Simulation summary

crystal & symmetry & system & theory & remark & result \\
\hline
C$_{5}$FeO$_{5}$ & C2/c & (001) biaxial strain, ε = +1% & LDA & doubtful & directionally averaged hole effective mass (harmonic mean) 6.789 m0 \\
NbNi2 & I4/mmm & - & HSE06 & - & bulk modulus K 221 GPa \\